Simulation summary

FeNi$_{6}$Pt in P4/mmm by EAM (force field) => bulk modulus 186 GPa